Computed values

Q: What does rVV10 give for Pb2Ge2Se3Te3 in Cm?
A: The mean distance between the germanium site and the 5 closest atoms is 2.841 Å.